Computed values

Compound & Symmetry & System & Theory & Remark & Result \\
\hline
Sc$_{2}$MgBr$_{6}$ & C2/m & - & LDA & - & density of states within about 0.2 eV of the Fermi level 0.638 states/eV per atom \\
BaHAt (100) & P4/nmm & 11.8 Å thick layer & mBEEF & doubtful: it includes the strain energy of another functional's geometry & surface energy 0.30 J/m2 \\
Pd$_{2}$PtTe$_{3}$Se$_{3}$ & - & neutral antisite Pt on the Te sublattice in a sheet, 36-atom supercell, referenced to the pure elements & LDA & doubtful: it includes the strain energy of another functional's geometry & formation energy 2.17 eV \\
RuTi$_{2}$HfO$_{8}$ & Pmmm & vanadium atom occupying a Ti lattice site (site 2 of 2), 1 out of 6 & HSE06 & not the ground state & density of states within about 0.4 eV of the Fermi level 0.001 states/eV per atom; net spin moment of the cell 7 μB; largest spin moment on one atom 1.307 μB \\